Computed values

When the mean line of the regular W atoms inside the electrode in a stack of amorphous Al2O3 MIM capacitor with W(110) electrodes is calculated with PBEsol on r2SCAN geometries (remark: one small model of the interface; the stack has a lower, rebuilt form), the standard deviation over atoms of the initial-state W 4f shift is 0.02 eV.